| Crystal | System | Theory | Remark | Result |
|---|---|---|---|---|
| formation of cyclo[CCCH<sub>2</sub>CH<sub>2</sub>CHCHCH<sub>2</sub>CH]* and H* from cyclo[CCH<sub>2</sub>CH<sub>2</sub>CHCHCH<sub>2</sub>CHCH]* on the Rh(211) facet | - | RPBE//rev-vdW-DF2 | - | E<sub>a</sub> from the adsorbed reactant 0.88 eV |
| decomposition of surface-bound CHCCHCCH to surface-bound CHCCHCC and hydrogen adatom on Ru(0001) | - | RPBE//rev-vdW-DF2 | - | E<sub>a</sub> from the adsorbed reactant 0.89 eV |
| reaction Mo(CH2CHCH2)(Cp)* → Mo(CH2CHCH2)* + (Cp)* on Mo(111) | - | optB88-vdW//rev-vdW-DF2 | the same calculation in rev-vdW-DF2 missed its lab check; DFT didn't follow the whole path | E<sub>a</sub> from the adsorbed reactant 0.94 eV |
| *IrI<sub>2</sub> → *IrI + *I on the Al/Ir-terminated IrAl(110) facet | - | rev-vdW-DF2 | this method missed its lab check | E<sub>a</sub> from the adsorbed reactant 0.64 eV |
| decomposition of surface-bound CFO to surface-bound CF and oxygen adatom on Ir(211) | - | RPBE//rev-vdW-DF2 | - | E<sub>a</sub> from the adsorbed reactant 1.97 eV |
| CH<sub>3</sub>Br(a) → CH<sub>3</sub>(a) + Br(a) on the Si-terminated (112) face of the tetragonal polymorph of WSi<sub>2</sub> | - | r²SCAN+rVV10//rev-vdW-DF2 | the same calculation in rev-vdW-DF2 missed its lab check | E<sub>a</sub> from the adsorbed reactant 0.57 eV; transition-state level on the energy profile, with the gas-phase reactant as zero 0.08 eV |
| elementary step CHCHCHCC* → CHCHCH* + C2* on Ni-terminated δ-phase Ni<sub>2</sub>Si(100) (b < a < c setting) | - | optB88-vdW//rev-vdW-DF2 | the same calculation in rev-vdW-DF2 missed its lab check | E<sub>a</sub> from the adsorbed reactant 1.34 eV |
| dissociation of adsorbed BO into adsorbed B and adsorbed O on the Si-terminated (111) surface of C54 TiSi<sub>2</sub> | - | rev-vdW-DF2 | this method missed its lab check; the surface itself rearranges | E<sub>a</sub> from the adsorbed reactant 0.98 eV |
| the reaction SiF3I* → SiF2I* + F* on Ni/Si-terminated NiSi(111) | - | r²SCAN+rVV10//rev-vdW-DF2 | the same calculation in rev-vdW-DF2 missed its lab check; only an estimate, as no saddle converged | E<sub>a</sub> from the adsorbed reactant 0.32 eV; transition-state level on the energy profile, with the gas-phase reactant as zero -0.11 eV |
| reaction CpH* → (Cp)* + H* on Si-terminated PtSi(011) (axes b < a < c) | - | optB88-vdW//rev-vdW-DF2 | the same calculation in rev-vdW-DF2 missed its lab check; a much lower path may exist | E<sub>a</sub> from the adsorbed reactant 1.50 eV; transition-state level on the energy profile, with the gas-phase reactant as zero -0.67 eV |
| surface decomposition of CH<sub>3</sub>CH* to CH<sub>2</sub>CH* + H* on the Si termination of Mo<sub>3</sub>Si(110) | - | r²SCAN+rVV10//rev-vdW-DF2 | the same calculation in rev-vdW-DF2 missed its lab check | E<sub>a</sub> from the adsorbed reactant 0.56 eV |
| the reaction Mo((CH3)3CN)2(N(CH3)2)2(NH)* → Mo((CH3)3CN)2(HN(CH3)2)(N(CH3)2)N* on Mo/N-terminated β-Mo2N(001) | - | rev-vdW-DF2 | this method missed its lab check; further bonds break past the saddle | E<sub>a</sub> from the adsorbed reactant 0.89 eV |
| Al(CH<sub>3</sub>)<sub>2</sub>(ads) → Al(CH<sub>3</sub>)(ads) + CH<sub>3</sub>(ads) on Cu(111) | - | RPBE//rev-vdW-DF2 | - | E<sub>a</sub> from the adsorbed reactant 0.68 eV |
| dissociation of adsorbed SiBrCH3 into SiCH3* and Br* on Si-terminated TaSi2(10-12) | - | RPBE//rev-vdW-DF2 | - | E<sub>a</sub> from the adsorbed reactant 0.33 eV |
| the reaction CH3CHCH* → CH3CCH* + H* on Si-terminated hexagonal MoSi2(10-11) | - | r²SCAN+rVV10//rev-vdW-DF2 | the same calculation in rev-vdW-DF2 missed its lab check | E<sub>a</sub> from the adsorbed reactant 0.82 eV |
| conversion of adsorbed cyclopentadiene to surface-bound cyclopentadienyl and atomic hydrogen on the Co/Si-terminated (110) face of CoSi<sub>2</sub> | - | rev-vdW-DF2 | this method missed its lab check | E<sub>a</sub> from the adsorbed reactant 0.86 eV; transition-state level on the energy profile, with the gas-phase reactant as zero -0.72 eV |
| surface reaction cyclo[CH(SiCl<sub>3</sub>)CHCHCHCH]* → cyclo[CH(SiCl<sub>2</sub>)CHCHCHCH]* + Cl* on a CsCl-type RuSi(110) surface terminated by both Ru and Si | - | r²SCAN+rVV10//rev-vdW-DF2 | the same calculation in rev-vdW-DF2 missed its lab check; DFT didn't follow the whole path | E<sub>a</sub> from the adsorbed reactant 1.58 eV; transition-state level on the energy profile, with the gas-phase reactant as zero 0.03 eV |
| *TiF<sub>4</sub> → *TiF<sub>3</sub> + *F on the N/Ti-terminated TiN(100) facet | - | rev-vdW-DF2 | this method missed its lab check | E<sub>a</sub> from the adsorbed reactant 1.99 eV; transition-state level on the energy profile, with the gas-phase reactant as zero -1.04 eV |
| Al(C<sub>2</sub>H<sub>5</sub>)Br* decomposition to AlBr* + C<sub>2</sub>H<sub>5</sub>* on an Al-terminated γ-TiAl(110) slab | - | optB88-vdW//rev-vdW-DF2 | the same calculation in rev-vdW-DF2 missed its lab check | E<sub>a</sub> from the adsorbed reactant 0.39 eV |
| CHCO(ads) → CH(ads) + CO(ads) on W(110) | - | RPBE//rev-vdW-DF2 | - | E<sub>a</sub> from the adsorbed reactant 0.82 eV |
| splitting of Al(C<sub>2</sub>H<sub>5</sub>)<sub>3</sub>Br* into Al(C<sub>2</sub>H<sub>5</sub>)<sub>2</sub>Br* and C<sub>2</sub>H<sub>5</sub>* on the Al<sub>3</sub>Ta(110) surface with aluminum as the outermost layer | - | rev-vdW-DF2 | this method missed its lab check; only an estimate, as no saddle converged | E<sub>a</sub> from the adsorbed reactant 0.41 eV |
| surface decomposition of CH<sub>3</sub>CCH* to CH<sub>3</sub>CC* + H* on the Al termination of RuAl(100) | - | optB88-vdW//rev-vdW-DF2 | the same calculation in rev-vdW-DF2 missed its lab check; the program warned about an electronic state | E<sub>a</sub> from the adsorbed reactant 1.06 eV |
| SiH<sub>2</sub>OC(CH<sub>3</sub>)(CHC(CH<sub>3</sub>)(O))(a) → SiHOC(CH<sub>3</sub>)(CHC(CH<sub>3</sub>)(O))(a) + H(a) on cobalt(0001) | - | optB88-vdW//rev-vdW-DF2 | the same calculation in rev-vdW-DF2 missed its lab check; the barrier may be far too high, as the path may not begin at the reactant's lowest pose | E<sub>a</sub> from the adsorbed reactant 0.25 eV |
| surface reaction SiH<sub>3</sub>Cl(a) → SiH<sub>3</sub>(a) + Cl(a) on the Si termination of TiSi(210) (unit cell axes b < c < a) | - | RPBE//rev-vdW-DF2 | - | E<sub>a</sub> from the adsorbed reactant 0.07 eV; transition-state level on the energy profile, with the gas-phase reactant as zero -0.45 eV |
| the reaction CH3CH(CH2)NC(CH3)NCH(CH3)CH3* → CH3CH(CH3)NC(CH3)NC(CH2)CH3* + H* on Co/Si-terminated CoSi(100) | - | r²SCAN+rVV10//rev-vdW-DF2 | the same calculation in rev-vdW-DF2 missed its lab check; the barrier may be too low, as DFT didn't follow the whole path; the slab's lower magnetic state isn't used | E<sub>a</sub> from the adsorbed reactant 0.76 eV |
| *Hf(NH)I → *Hf(NH) + *I on the Hf/N-terminated HfN(100) facet | - | RPBE//rev-vdW-DF2 | the program warned about an electronic state; close to its periodic image, so may depend on the cell's size | E<sub>a</sub> from the adsorbed reactant 0.81 eV |
| reaction Sc(acac)* → Sc* + acac* on Al/Sc-terminated Al3Sc(111) | acac: acetylacetonate | rev-vdW-DF2 | this method missed its lab check; an earlier saddle may be higher | E<sub>a</sub> from the adsorbed reactant 1.82 eV |
| the reaction HCN* → CN* + H* on Sc/Si-terminated ScSi(010) (axes c < a < b) | - | rev-vdW-DF2 | this method missed its lab check; the program warned about an electronic state | E<sub>a</sub> from the adsorbed reactant 0.55 eV; transition-state level on the energy profile, with the gas-phase reactant as zero -1.23 eV |